Calculated properties

We ran r²SCAN+rVV10 on the band of the bend of OH bonded to Hf (mixed with the bend of OH bonded to two Hf; the lower in wavenumber of 2 such; one mode per cell) on amorphous HfO₂ with a surface OH density of 6.7 nm⁻² (1.2 nm² cell) (remark: such values missed their lab check in r2SCAN+rVV10; one small patch, and a learned potential made the glass) and found that its ω_harm is 538 cm^-1.
We ran RPBE on rescaled r²SCAN geometries on a free-standing 2.9 nm thick (110) film of Mo in Im-3m (13 atomic layers, with 7.1 H atoms/nm² adsorbed in an ordered layer on the top face, 300 K, current along [001]) (remark: not checked against measurements) and found that its G_ball/W is 41.9 G₀/nm, its Sharvin conductance per unit cross section GSh/A is 1.11 ×10¹⁵ S/m², its area-normalized ballistic conductance relative to bulk is 0.893, its σ/σ_bulk in the constant relaxation time approximation with τ = τ_bulk is 0.743 and its G_bal/G_bal,clean along the same crystal direction is 0.873.